Computed values

Task: estimate the PBEsol ΔSCF on r2SCAN+rVV10 geometries result for an O atom (in C5HF6O2; bonded to C; accepting 2 H bonds from O) of reacted hexafluoroacetylacetone (enol) (split into C5HF6O2 (on Hf) and H (on O)) on hydroxylated monoclinic HfO2(001), with 7.6 bridging OH per nm² (coverage 0.95 per nm²) (remark: not checked against measurements; other products may be lower).
Answer: ΔE_B(O 1s) vs. O bonded to C in gas-phase Hhfac -2.02 eV

Q: What does HSE06-D3(BJ)//r2SCAN+rVV10 give for the etch step (*NH)SiF(CH3)2 + HF(g) + NH3(g) → *NH2 + NH3(g) + SiF2(CH3)2(g) (HF breaking the last Si-N back bond, with NH3 as the proton's relay) on α-cristobalite SiO₂(101) slab terminated by 4.9 single Si–OH groups per nm² of surface (in-plane cell area of 1.63 nm²) (remark: not checked against measurements; a proton is already shared or passed in the adsorbed state)?
A: The total adsorption energy of the two co-adsorbed reactants (negative for exothermic adsorption) is -1.58 eV.